DFT results

low-density amorphous structure of InGaZnO4 at 5.24 grams per cubic centimetre, O atom (bonded to 2 In and 1 Ga; to 3 In and 1 Ga without the defect; 3.14 Å from the defect) at an O vacancy holding one H (charge -1; as H on metal; the missing O was bonded to 1 In, 2 Ga and 1 Zn; nearest metals Zn at 1.6 Å, In at 2.0 Å, Ga at 2.3 Å, In at 3.2 Å and Ga at 3.4 Å) / r2SCAN (remark: such values missed their lab check; a learned potential made the glass; it may ionize in a larger cell; metals trap two of the electrons, and in HSE06 such forms are almost never as stable as charge +1) / quadrupole coupling C_Q of ¹⁷O: 4.43 MHz / field-gradient asymmetry η: 0.46